First-principles data

bixbyite In2O3 (space group Ia-3), Tc on In's site, charge +3, spin 1/2, on the In site with 6 O at a mean 2.19 Å, about C2 symmetry by DD-PBE0 on HSE06 geometries => net spin on all the In atoms 0.03 electrons, net spin on all the O atoms 0.20 electrons, net spin on all the Tc atoms 0.78 electrons